{"compound": "K3Mn2F7", "space_group": "I4/mmm", "method": "r2SCAN+rVV10", "ΔH_f [eV atom⁻¹]": -3.03}